Computed values

We ran r2SCAN on vacancy-mediated germanium diffusion in Hf (space group P6$_{3}$/mmc, hexagonal) (Hf-site substitutional–vacancy pair, vacancy also on the Hf site) and found that its magnetic moment of Ge in the lowest-energy state is 0 μB, its ΔV$_{rel}$ (ground state) is -17.8 Å3 and its minimum Ge-Hf distance in the ground state is 3.01 Å.